Calculated properties

According to r2SCAN+U+rVV10, Ni2(TeO3)Cl2 (P21/m) has a volume of 16.1 Å³ per atom.
At the phonons at Γ and the response to a field (r2SCAN) level, zinc-blende Ge0.5Si0.5 (F-43m) shows a static permittivity, as AMSET was given it of 13.0.
According to Boltzmann equation in r2SCAN, ZnGa2S4 (zinc gallium sulfide) (P-42m) has a share of the lattice thermal conductivity that is tunnelling between modes at 300 K by the Boltzmann equation in r2SCAN of 0.49 %, a ratio of the best direction's lattice thermal conductivity to the worst's at 300 K by the Boltzmann equation in r2SCAN of 1.18, a lattice thermal conductivity in its worst direction at 300 K by the Boltzmann equation in r2SCAN of 14.13 W/(m K), a mean width of the phonons, as a share of their frequency, at 300 K by the Boltzmann equation in r2SCAN of 0.70 %, a mean lattice thermal conductivity at 300 K by the Boltzmann equation in r2SCAN of 15.83 W/(m K) and a mean lattice thermal conductivity in r2SCAN at 300 K in grains of 20 nm of 3.4 W/(m K).
At the Boltzmann equation in r2SCAN, with Hg's mass set to 112.4 level, Cu2GeHgS2Te2 (C2) (temperature: 300, mass of: Hg, mass: 112.4) (remark: without scattering by electrons) shows a mean lattice thermal conductivity at 300 K by the Boltzmann equation in r2SCAN, with one element's mass changed of 2.05 W/(m K), a lattice thermal conductivity in its best direction at 300 K by the Boltzmann equation in r2SCAN, with one element's mass changed of 2.26 W/(m K), a lattice thermal conductivity in its worst direction at 300 K by the Boltzmann equation in r2SCAN, with one element's mass changed of 1.79 W/(m K), a ratio of the best direction's lattice thermal conductivity to the worst's at 300 K by the Boltzmann equation in r2SCAN, with one element's mass changed of 1.26, a mean lattice thermal conductivity with one isotope of each element at 300 K by the Boltzmann equation in r2SCAN, with one element's mass changed of 2.06 W/(m K) and a lattice thermal conductivity along a at 300 K by the Boltzmann equation in r2SCAN, with one element's mass changed of 2.00 W/(m K).
At the r2SCAN level, ordered AlSb0.5P0.5 (R3m) shows a shear modulus of 40 GPa and a Young's modulus of 100 GPa.
At the r2SCAN level, intermetallic CaAg2Al3 (P6/mmm) shows a volume of 19.2 Å³ per atom.
At the r2SCAN level, BaZn2BeO4 (barium zinc beryllium oxide) (I-42m) shows an electronic permittivity by r2SCAN of 4.18.
According to r2SCAN, a (112) slab of intermetallic CaPtAl (Pnma) has a work function of 3.41 eV.
According to r2SCAN, from the optical spectrum, intermetallic Ba2Tl3Sn (P3m1) has a plasma energy of the free electrons of 2.60 eV.
At the Boltzmann equation in r2SCAN, with Zn's mass set to 24.3 level, clinopyroxene CaGe2O6Zn (temperature: 300, mass of: Zn, mass: 24.3) shows a share of the lattice thermal conductivity that is tunnelling between modes at 300 K by the Boltzmann equation in r2SCAN, with one element's mass changed of 12.65 %, a share of the heat-carrying phonons' scattering that is by four-phonon collisions at 300 K by the Boltzmann equation in r2SCAN, with one element's mass changed of 7.6 %, a free path beyond which half of the heat is carried at 300 K by the Boltzmann equation in r2SCAN, with one element's mass changed of 20.1 nm, a lattice thermal conductivity along a at 300 K by the Boltzmann equation in r2SCAN, with one element's mass changed of 4.10 W/(m K), a lattice thermal conductivity along b at 300 K by the Boltzmann equation in r2SCAN, with one element's mass changed of 3.32 W/(m K) and a lattice thermal conductivity along c at 300 K by the Boltzmann equation in r2SCAN, with one element's mass changed of 5.71 W/(m K).
At the r2SCAN+DMFT at 600 K with a fixed double counting, paramagnetic, with an assumed rate for phonons level, CsCl-type HgMn shows a resistivity at 600 K by DMFT of 141 μΩ cm and a paramagnet's Seebeck coefficient at 600 K by DMFT of 45 μV/K.
According to r2SCAN, intermetallic PrPd2Au4 (I4/mmm) has a resistivity times mean free path of 16.5 10⁻¹⁶ Ω m², a resistivity times mean free path, along the best axis of 13.9 10⁻¹⁶ Ω m², a resistivity times mean free path, along the worst axis of 25.8 10⁻¹⁶ Ω m² and a spin polarisation of the current, negative for the minority spin of 0.00 %.